DFT results

Compound & Symmetry & Case & Functional & Result \\
\hline
AlCo$_{2}$La$_{2}$Ge & P4mm, no. 99 & - & GGA-PBEsol & formation energy -0.48 eV per atom \\
Ir$_{4}$LaB$_{4}$ & P4$_{2}$/n, no. 86 & H interstitial defect & GGA-PBEsol & binding energy of one added H atom -0.59 eV; volume that one added H atom takes up 2.7 Å³; change of the cell's net moment with one H atom added 0.00 μB \\
Zr$_{3}$PbSi$_{4}$O$_{16}$ & P-4m2, no. 115 & - & r2SCAN+rVV10 & formation energy -3.10 eV per atom \\
ε-Cu$_{3}$Sb & Pmmn, no. 59 & - & r2SCAN meta-GGA & density 8.89 g/cm³; energy above competing phases 101 meV/atom; cohesive energy 3.45 eV/atom; states at Fermi level 0.27 per eV per atom \\
TaAg$_{3}$S$_{4}$ & I-42m, no. 121 & - & r2SCAN+rVV10 & formation energy -0.52 eV per atom \\
WS2: monolayer WS2 with 1 S and 3 H added, structure 7e7ae8 & - & - & r2SCAN meta-GGA & energy from the start -2.39 eV \\
HO–Si(μ-O)Si(O)(O)–OH dimer subjected to +0.5% strain & - & - & GGA-PBE & strain and crowding energy -0.22 eV per dimer; ionisation energy 4.87 eV \\
Ag3Bi5I12 & R3 & - & r2SCAN meta-GGA & formation energy -0.39 eV per atom \\